Simulation summary

1. Sr2LaIr in P3m1: r²SCAN minimum La–Ir interatomic distance 2.79 Å, minimum Sr–Ir interatomic distance 3.07 Å, minimum Sr–La interatomic distance 3.96 Å
2. SnGa2Pd8 in #71: r²SCAN real part of the dielectric function at 633 nm -7.3, imaginary relative permittivity (2nk) at 633 nm 22
3. In4AuPdEu2 in #38: r²SCAN number of 5d electrons per gold atom in filled states 9.5, band center ε_5d − EF of occupied Au states -5.10 eV, number of 5s electrons per indium atom in filled states 1.1, band center ε_5s − EF of occupied In states -5.75 eV, number of 5p electrons per indium atom in filled states 2.1, band center ε_5p − EF of occupied In states -2.70 eV
4. SnPd2Y in #11: r²SCAN EFG tensor eigenvalue Vzz for Y -2.67 ×10²¹ V/m², EFG asymmetry parameter η at the Y site 0.12, EFG tensor eigenvalue Vzz for Sn 7.66 ×10²¹ V/m², EFG asymmetry parameter η at the Sn site 0.10
5. As2TeSe2 in #12: r²SCAN+rVV10 electron effective mass along the b axis 0.10 m_e, electron effective mass at 6° from c* 0.20 m_e, effective electron mass at 6° to the a direction 4.8 m_e
6. Rb2PtC2O6 in #12: r²SCAN electron effective mass along the b axis 0.33 m_e, electron effective mass along the c axis 4.2 m_e
7. ZnCs2H4 in #62: r²SCAN bulk modulus B 15 GPa
8. MgIr3B2 in P6/mmm: r²SCAN formation energy -0.42 eV/atom
9. CoBiTeO6 in #163: r²SCAN+U mean Bader effective charge QB of Bi 2.14 e, mean Bader effective charge QB of Co 1.54 e, mean Bader effective charge QB of Te 3.40 e, mean Bader effective charge QB of O -1.18 e
10. Cs3Pb2CeS6 in C2/m: r²SCAN+rVV10 density of states at the Fermi energy including spin-orbit interaction 0.54 per eV per atom
11. TiNbSe4 in P2/m: r²SCAN+rVV10 number of 3d electrons per titanium atom in filled states 2.7, band center ε_3d − EF of occupied Ti states -2.96 eV, number of 4d electrons per niobium atom in filled states 4.0, number of 4p electrons per selenium atom in filled states 4.4, band center ε_4p − EF of occupied Se states -3.32 eV
12. V3Ti3Li4Sb2O16 in #1: r²SCAN+U number of 3d electrons per titanium atom in filled states 1.9, occupied Ti 3d band centre relative to the VBM -4.80 eV, number of 3d electrons per vanadium atom in filled states 3.1, occupied V 3d band centre relative to the VBM -2.82 eV, number of 5s electrons per antimony atom in filled states 1.6, occupied Sb 5s band centre relative to the VBM -6.59 eV
13. C12H24Cl2N4NiO18Sr2 in P-1: HSE06 calculated minimum direct band gap 3.84 eV
14. MoNb4Ta5 in #123: r²SCAN wavelength of the dip in R(λ) 550 nm, reflectance at the local minimum of the reflection spectrum 47 %
15. NaLiHfCl6 in P-31c: r²SCAN+rVV10 shifted to the HSE06 gap direct absorption onset at α = 1 μm⁻¹ 5.57 eV, calculated offset of the absorption onset above the band gap 0.03 eV, direct absorption onset at α = 10 μm⁻¹ 5.66 eV, α at 589 nm (direct transitions only) 0.00 per μm, ideal PCE at 0.5 μm absorber thickness (direct transitions only) 0.0 %
16. BaAl2Si2 in Cmcm: r²SCAN formation energy -0.30 eV/atom